Computed values

Bi_Se in monoclinic Bi3(Se2O5)(SeO3)3F in P21 was studied in r²SCAN, against HSE06's band edges, where its donor ionisation energy (E_C − E_D) equals 3.77 eV, its acceptor transition level relative to the valence band maximum equals 1.37 eV and its energy separation between the deepest defect level and the nearest band edge equals 1.37 eV.
Within r2SCAN meta-GGA, cubic Pt6ZnIn in Fm-3m is found to have a crystallographic density D_x of 18.08 g/cc, a decomposition energy (negative if stable) of 19 meV per atom, an atomization energy per atom of 5.12 eV atom⁻¹ and a Fermi-level density of states of 0.80 per eV per atom.
Within HSE06 hybrid DFT, tetragonal MgHgSn2P4 in I-4 is found to have a calculated direct gap E_g^dir of 1.35 eV and a calculated band gap including spin-orbit coupling of 1.32 eV.
Within r²SCAN+rVV10, ScB4 in P4/mbm is found to have a crystallographic density D_x of 3.13 g/cc, a decomposition energy (negative if stable) of 31 meV per atom, an atomization energy per atom of 6.42 eV atom⁻¹ and a Fermi-level density of states of 0.11 per eV per atom.
Neutral V_O in orthorhombic NGO was studied in HSE06 hybrid DFT (remark: 4f moments left out), where its change in total cell magnetization due to one vacancy equals 0.00 Bohr magnetons.
The (100) surface of Pb15SnTe16 in Im-3m was studied in r2SCAN meta-GGA, where its surface energy γ equals 0.22 J m⁻².
Within r²SCAN+rVV10, rhombohedral Li3Sc5Te8(01-12) in R-3m is found to have a surface energy γ of 0.49 J m⁻².
Within r²SCAN+rVV10, tetragonal AcIr2In2 in I4/mmm is found to have a proportion of the equilibrium crystal habit covered by {001} faces of 1.2 %.